Calculated properties

r2SCAN predicts that triclinic Mg6 O3 S1 Se2 (space group P1, #1) (at 3 GPa) has a min. optical phonon freq. at Γ (imag. as negative) of 75.28 1/cm, a mean clamped-ion dielectric constant of 4.240 and a directionally averaged long-wavelength refractive index of 2.059.
MACE-MPA-0 (machine-learned potential) predicts that Cs2TlInBr4 (space group P2/m) has a min. optical phonon freq. at Γ (imag. as negative) of -25.95 1/cm.
PET-MAD-S 1.6 (machine-learned potential) gives tetragonal ordered Ga0.8Al0.2N (space group I-4m2, #119) a min. optical phonon freq. at Γ (imag. as negative) of 133.8 1/cm.
vdW-DF-C09 gives cubic In2 Ir1 (space group Fm-3m, #225) a min. optical phonon freq. at Γ (imag. as negative) of 149.1 1/cm.
PBEsol predicts that hexagonal Ga3 La1 Ru2 (space group P6/mmm, #191) has a min. optical phonon freq. at Γ (imag. as negative) of 94.85 1/cm, an e-ph resistivity at 300 K (I ∥ ab) of 63.26 micro-ohm cm, a phonon resistivity ρ_ph parallel to c at T = 300 K of 22.75 micro-ohm cm, an electron-phonon interaction constant lambda of 0.558 and an electronic mean free path at T = 300 K of 4.524 nm.
r2SCAN+D3(BJ) gives Al4S4TeSe (space group Cm) (-4.5% biaxial strain in the (100) plane, other dimensions held) a min. optical phonon freq. at Γ (imag. as negative) of 50.82 1/cm.
SevenNet-l3i5 (machine-learned potential) predicts that orthorhombic Fe1 N2 (space group Pnnm, #58) (on the lattice of RuN2) has a min. optical phonon freq. at Γ (imag. as negative) of -52.36 1/cm.
MACE-MPA-0 (machine-learned potential) predicts that tetragonal Ca1 Mn1 P2 Rh1 (space group I-4m2, #119) (-0.5% uniaxial strain along [100]) has a min. optical phonon freq. at Γ (imag. as negative) of 143.8 1/cm.
PBEsol gives tetragonal Ca1 Se2 (space group I4/mcm, #140) a min. optical phonon freq. at Γ (imag. as negative) of 29.56 1/cm, a lattice thermal conductivity (κ_xx + κ_yy + κ_zz)/3 at 300 K of 2.682 W/(m K), a phonon thermal conductivity perpendicular to the c-axis at 300 K of 2.886 W/(m K), a lattice thermal conductivity κ_L along c at 300 K of 2.274 W/(m K) and an isotopically pure lattice thermal conductivity κ_pure at 300 K, averaged over x, y and z of 2.725 W/(m K).
r2SCAN gives chalcopyrite AgAlS2 a min. optical phonon freq. at Γ (imag. as negative) of 36.36 1/cm, a lattice thermal conductivity (κ_xx + κ_yy + κ_zz)/3 at 300 K of 1.223 W/(m K), a phonon thermal conductivity perpendicular to the c-axis at 300 K of 1.257 W/(m K), a lattice thermal conductivity κ_L along c at 300 K of 1.157 W/(m K) and an isotopically pure lattice thermal conductivity κ_pure at 300 K, averaged over x, y and z of 1.228 W/(m K).
HSE06 predicts that tetragonal B2 Co2 Ta1 (space group I4/mmm, #139) has a min. optical phonon freq. at Γ (imag. as negative) of 150.2 1/cm.
r2SCAN predicts that tetragonal ordered CaSn0.5Ge0.5P2 (space group I-4, #82) has a min. optical phonon freq. at Γ (imag. as negative) of 64.11 1/cm.
SevenNet-l3i5 (machine-learned potential) gives orthorhombic Ta5 V1 (space group Cmmm, #65) (+1.5% biaxial strain in the (010) plane) a min. optical phonon freq. at Γ (imag. as negative) of 70.07 1/cm.
r2SCAN gives V3Mo2 (space group R-3m) (-2.25% uniaxial strain along [0001]) a min. optical phonon freq. at Γ (imag. as negative) of 209.5 1/cm.
PBEsol gives rhombohedral Cd1 Pb2 Sn1 Te4 (space group R-3m, #166) a min. optical phonon freq. at Γ (imag. as negative) of 40.80 1/cm.
HSE06 gives cubic Ba2 La1 O6 Sb1 (space group Fm-3m, #225) a min. optical phonon freq. at Γ (imag. as negative) of -114.6 1/cm.
r2SCAN gives tetragonal Cu2 Mg1 Ta1 (space group P4/mmm, #123) (on the lattice of MgTaRu2) a min. optical phonon freq. at Γ (imag. as negative) of 135.5 1/cm.
PBEsol predicts that monoclinic Al1 As1 In3 N3 (space group Pm, #6) has a min. optical phonon freq. at Γ (imag. as negative) of 60.23 1/cm.
PBEsol predicts that monoclinic Cl1 I1 Mg1 O2 Pb1 Sr1 (space group Cm, #8) (on the lattice of SrPbCdO2ICl) has a min. optical phonon freq. at Γ (imag. as negative) of 52.51 1/cm.
optB88-vdW gives orthorhombic Ge2 Ta1 (space group Fddd, #70) a min. optical phonon freq. at Γ (imag. as negative) of 77.75 1/cm.
PBEsol gives rock-salt SnTe (space group Fm-3m) (+2% biaxial strain in the (111) plane) (remark: doubtful: the k-mesh, or the interpolation on it, may be too coarse) a min. optical phonon freq. at Γ (imag. as negative) of -26.32 1/cm.
r2SCAN predicts that rhombohedral ordered Zn0.25Mg0.75S0.75Se0.25 (space group R3m, #160) has a min. optical phonon freq. at Γ (imag. as negative) of 44.53 1/cm, a mean clamped-ion dielectric constant of 4.288, a directionally averaged long-wavelength refractive index of 2.071 and a double refraction (n_e − n_o) of -0.027.
PBEsol gives orthorhombic As2 S1 Sc3 (space group Immm, #71) (-2% biaxial strain in the (100) plane) a min. optical phonon freq. at Γ (imag. as negative) of 112.8 1/cm.
r2SCAN gives rhombohedral Pt1 Ta4 (space group R-3m, #166) a min. optical phonon freq. at Γ (imag. as negative) of 92.20 1/cm.